First-principles data

a bilayer of GaSe-type Ga2SSe (S-Ga-Ga-Se from the bottom) in AbbA CaaC stacking, sites lettered from the bottom, anions in capitals
functional: rev-vdW-DF2
remark: not checked against measurements; sensitive to the choice of valence shells
E − E(AbbA BccB): 3.34 meV per unit cell
vdW gap d_vdW (atomic plane to atomic plane): 3.190 Å

monoclinic HfO2 [#14], nitrogen–nitrogen complex (N_O–N_O), O sites: CN = 3 to Hf, d_avg = 2.08 Å, and CN = 3 to Hf, d_avg = 2.08 Å, M = 1 μB (q = +1), 0 μB (q = 0)
functional: r2SCAN
remark: it has rearranged away from the named sites; one charge is never the lowest (negative U); such values missed their lab check
emission linewidth at 0 K for electron capture by the +1 charge state: 0.42 eV

Ni(iPr-dad)2 adsorbed on Al/Ni-terminated NiAl(110) precovered with 8.5 H per nm², 1.64 nm² cell, iPr-dad: 1,4-diisopropyl-1,4-diazabutadiene
functional: r2SCAN+rVV10//rev-vdW-DF2
remark: the same calculation in rev-vdW-DF2 missed its lab check on clean surfaces
surface binding energy of the adsorbate, E_b (negative if bound): -1.01 eV
change in adsorption energy relative to the clean surface (positive = weaker binding): 0.21 eV

reaction WF6(g) + 2 (CH3)2NNH2(g) → W(s) + 2 CH3NCH2(g) + N2(g) + 6 HF(g)
functional: RPBE//rev-vdW-DF2
remark: this method missed its lab check, putting depositions too far uphill
reaction energy (electronic): 2.90 eV
ΔG_rxn (200 °C, each gas at 1 bar): -1.77 eV
ΔG_rxn (300 °C, each gas at 1 bar): -2.65 eV
ΔG_rxn (400 °C, each gas at 1 bar): -3.54 eV

gas-phase dissociative electron attachment e⁻ + TeMePh → TePh⁻ + CH3
functional: B2GP-PLYP-D3(BJ)//ωB97X-D3(BJ)
remark: not checked against measurements
thermochemical threshold E_th(0 K): 0.06 eV

oxygen vacancy close to the interface between SiO2 and the polar faces of 4H-SiC (model 3), 2.7 Å inside the amorphous SiO2 layer from interface 1, which it forms with the Si face ((0001)) of 4H-SiC, at a site with 2 bonds to Si
functional: r2SCAN
remark: one site in one model; a metastable level in HSE06; the same calculation in HSE06 missed its lab check
(+2/+1) charge transition level above the VBM of 4H-SiC: 0.67 eV

non-crystalline In-Ga oxide of metal composition In:Ga = 1:1, O atom (of a hydroxyl; neighbours In at 2.16 Å (which has 6 O), In at 2.19 Å (6 O), In at 2.40 Å (4 O); H at 0.970 Å; 0.97 Å from the defect) at interstitial H (charge -1; as a hydroxyl; nearest metals In at 2.5 Å, In at 2.5 Å, In at 2.6 Å, In at 2.8 Å and Ga at 3.0 Å)
functional: LAK on r2SCAN geometries
remark: such values missed their lab check; a learned potential made the glass; metals trap two of the electrons, and in HSE06 such forms are almost never as stable as charge +1; includes a lasting rearrangement of the glass
¹⁷O C_Q: -6.38 MHz
electric-field-gradient (EFG) asymmetry η: 0.20

parallel bilayer of WSi2N4 with its upper layer shifted 5/12 of the cell's long diagonal from AbBcBbA AbBcBbA stacking, at +4% biaxial strain, sites lettered from the bottom, anions in capitals, AbBcBbA BcCaCcB is at 1/3
functional: r2SCAN+rVV10
remark: not checked against measurements
total energy relative to AbBcBbA BcCaCcB stacking: 9.71 meV per unit cell
vdW gap d_vdW (atomic plane to atomic plane): 3.029 Å
potential step ΔV (upper minus lower vacuum): 133.4 mV

NbCl5* → NbCl4* + Cl* on I-precovered, Si-terminated NbSi2(10-12) (5.2 I/nm²), periodic surface cell of 1.53 square nanometres
functional: optB88-vdW//rev-vdW-DF2
remark: the same calculation in rev-vdW-DF2 missed its lab check on clean surfaces' barriers; only an estimate, as no saddle converged
energy barrier for the surface reaction from the adsorbed initial state: 0.24 eV

As grain-boundary diffusion in the Σ = 11 (113)[1-10] symmetric tilt GB of FCC Rh
functional: PBEsol
remark: the same calculation in r2SCAN missed its lab check
E(substitutional As) − E(most stable As state there): 0.00 eV
relative energy of the substitutional As–vacancy pair on Rh sites, referenced to the most stable As state there: 1.39 eV
energy penalty for As as an interstitial or interstitialcy relative to its most stable state there: 1.93 eV

zincite (ZnO), hydrogen–nitrogen complex (H_i–N_O), spin magnetic moments of 1 and 0 μB in charge states +1 and 0, respectively, metastable in charge state 0
functional: r2SCAN
remark: one charge would lose its carrier to a band
offset ΔQ of the potential energy curve minima for charge states +1 and 0: 1.09 amu^½ Å
maximum displacement of any atom between the q = +1 and q = 0 geometries: 0.10 Å

4H-SiC [P63mc], Be on Si's site next to Mg on Si's site, 4H polytype, charge 0, spin 1, on the hexagonal site of Si and the hexagonal site of Si, about C1 symmetry, nucleus: C with 3 Si at 1.86 to 1.90 Å, 5.52 Å from the atom with the most spin
functional: HSE06
remark: may be spin-contaminated
A_iso(¹³C): -22.5 MHz
b(¹³C) (where A∥ = a + 2b): -15.2 MHz
∫(ρ↑ − ρ↓) dV over the atom's Voronoi cell: -0.327 electrons
s-orbital spin population in the atom's PAW sphere: -0.012 electrons
net p-electron spin within the atom's projector augmented-wave sphere: -0.172 electrons

SiH2I2(ads) → SiHI2(ads) + H(ads) over EtCp-precovered (1.9 per nm²) Co/Si-terminated CoSi(100), periodic surface cell of 1.56 square nanometres
functional: rev-vdW-DF2
remark: this method missed its lab check on clean surfaces' barriers
E_a,rev (from separately adsorbed products): 0.24 eV
transition-state energy relative to the gas-phase reactant: -2.14 eV

F on O's site in amorphous InGaZnO4, at an O site originally bonded to Ga at 1.89 Å, Ga at 1.89 Å, In at 2.20 Å, Fermi level at the conduction band minimum, against ½F2 and ½O2
functional: HSE06
remark: a learned potential made the glass; not checked against measurements; one site in one model; includes a lasting rearrangement of the glass
defect formation energy, q = +1: -1.02 eV

monoanion [Y(C10H12N2O8)(H2O)2]⁻ in water solution, dodecahedral, singlet, ligand bound by 2 amine N and 4 carboxyl O; ligand, in any protonation state: ethylenediaminetetraacetate
functional: ωB97M-V/SMD//B3LYP-D4 with 12 explicit outer waters
total outer-water charge (IAO): -0.29 e

Al–H bond scission of AlH* to Al* + H* over Ni(111)
functional: harmonic transition-state theory on RPBE//rev-vdW-DF2
remark: the saddle is mainly another motion than the bond's breaking
log10 of the forward rate constant in s⁻¹ at 200 °C: 4.4
log10 of the forward rate constant in s⁻¹ at 300 °C: 5.9
log10 of the forward rate constant in s⁻¹ at 400 °C: 6.9
lg(k_rev/s⁻¹) at 300 °C, site-normalised, unit coverages: 6.7

hydrogen interstitial defect in amorphous In-Si-Zn oxide of metal composition In:Si:Zn = 3:1:2, mean across sites
functional: DD-PBE0
remark: a learned potential made the glass; not checked against measurements; some of its traps are shallow in r2SCAN, and may ionise in a larger cell
(+1/-1) transition level below the conduction band: -0.14 eV
E_CBM − ε(+1/-1), with any energy-lowering hop made in each charge state: -0.13 eV

an O vacancy near the interface of HfO2/SiO2 on Si0.5Ge0.5(001) strained to Si, 0.3 Å into the Si0.5Ge0.5 from interface 1, the upper (001) face of Si0.5Ge0.5 against SiO2, total charge 0, reaction: Si-Si + H2O → Si-OH + H-Si
functional: HSE06
remark: one path at one site in one model; not checked against measurements
E_TS − E_FS: 1.62 eV

h-BN, beryllium–aluminum complex (Be_B–Al_B), at the measured lattice, charge +1, spin 1, about C1 symmetry, nucleus: N with 2 B at 1.44 to 1.45 Å and 1 Be at 1.58 Å, 2.73 Å from the atom with the most spin
functional: HSE06
net p-electron spin within the atom's projector augmented-wave sphere: 0.296 electrons

Si–H bond breaking in the silicon cluster model SiH2(SiH3)–H by neutral HF and the H3O⁺ cation in aqueous solution, reactants plus 3 explicit H2O, preformed etchant complex conc. 1 M, direct non-adduct route
functional: r2SCAN-D4/SMD//B3LYP-D4
remark: this method missed its lab check
Gibbs energy change ΔG for forming the prereaction complex from the separated reactants at 25 °C: 32.0 kJ/mol
Gibbs energy of the activated complex minus that of the isolated reactants at 25 °C (Si–F formation and Si–H rupture with 3-fold hydrogen transfer): 88.2 kJ/mol
Gibbs free energy of the product complex relative to the separated reactants at 25 °C: -33.9 kJ/mol

H-occupied O vacancy in amorphous Ga-Sn oxide with Ga:Sn = 1:1, mean across sites
functional: HSE06 (relaxed in HSE06)
remark: a learned potential made the glass; not checked against measurements
reaction energy per H for filling the vacancy from H2 gas (negative = favorable), charge state 0 when empty and +1 when filled, Fermi level at the CBM: -0.15 eV
reaction energy per H for filling the vacancy from H2 gas (negative = favorable), charge state +2 when empty and +1 when filled, Fermi level at the CBM: -0.53 eV

gas-phase protolysis NiCp(NO) + HCOOH → Ni(HCOO)(NO) + CpH
functional: PBE0-D3(BJ)//ωB97X-D3(BJ)
remark: the same calculation in ωB97M-V missed its lab check on transition metals' reaction enthalpies; spin-contaminated
enthalpy change from reactants to products at 298 K: 66.2 kJ/mol

hexagonal CdS, substitutional vanadium impurity at the cadmium site
functional: r2SCAN+rVV10
no. of unpaired electrons for defect charge +2: 1
no. of unpaired electrons for defect charge +1: 2
no. of unpaired electrons for defect charge 0: 3
V site-projected magnetic moment inside the PAW augmentation sphere, defect charge +2: 1.07 Bohr magnetons
V site-projected magnetic moment inside the PAW augmentation sphere, defect charge +1: 1.84 Bohr magnetons
V site-projected magnetic moment inside the PAW augmentation sphere, defect charge 0: 2.46 Bohr magnetons

reaction Cu(hfac)(cod)* → Cu(hfac)* + cod* on Al-terminated θ-CuAl2(001) precovered with 1.6 CH3CH(CH2)CH3 per nm², 1.83 nm² cell, cod: 1,5-cyclooctadiene, hfac: hexafluoroacetylacetonate
functional: RPBE//rev-vdW-DF2
remark: the layer has a lower arrangement that the search missed; the saddle has no imaginary mode on a rigid slab; the surface itself rearranges; the layer rearranges into a lower form than its reference; further bonds break past the saddle
transition-state energy relative to the gas-phase reactant: 0.40 eV